- Pd<sub>8</sub>Ge [I4/mmm, no. 139]: r²SCAN net magnetization 0.00 Bohr magnetons per atom
- AlCo<sub>5</sub>Mn<sub>4</sub> [P4/mmm, no. 123]: r²SCAN mass density 7.80 g cm⁻³, formation energy with respect to competing phases 64 meV per atom, cohesive energy per atom 4.21 eV/atom, DOS(E<sub>F</sub>) 0.67 per eV per atom
- Al<sub>2</sub>Si<sub>8</sub>C<sub>9</sub>O [P3m1, no. 156]: HSE06 theoretical band gap E<sub>g</sub> 0.00 eV
- cubic Li<sub>3</sub>NbO<sub>4</sub>(100)/orthorhombic PdSe<sub>2</sub>(001) interface: r²SCAN+rVV10 with HSE06 band edges ΔE<sub>v</sub> (Li<sub>3</sub>NbO<sub>4</sub> relative to PdSe<sub>2</sub>) -2.29 eV, ΔE<sub>c</sub> (Li<sub>3</sub>NbO<sub>4</sub> relative to PdSe<sub>2</sub>) 2.53 eV